Calculations on monoclinic Cu₂HgSSe₃Sn (#8) with DFT-HSE06 yield a calculated smallest direct gap of 0.43 eV and a calculated electronic band gap E_g with SOC included of 0.38 eV.

Calculations on orthorhombic S₄SbSc₅ (#71) with DFT-r2SCAN yield a volume of 19.2 Å³ per atom.

Calculations on Pt2S3 (R-3m) with r²SCAN+D4 yield an elongation of the crystal's equilibrium form of 1, a flatness of the crystal's equilibrium form of 5.87, a percentage area of the main crystallographic form in the equilibrium habit of 74 %, a weighted surface energy of the Wulff shape of 0.41 J/m^2, an E_form (5 nm NP) of -0.307 eV atom⁻¹ and an equilibrium morphology sphericity of 0.58.

Calculations on monoclinic F₁₆Mn₂₄O₃₂PbSi₇ (#8) with r²SCAN+U yield a shear modulus of 40 GPa and an elastic modulus (E) of 106 GPa.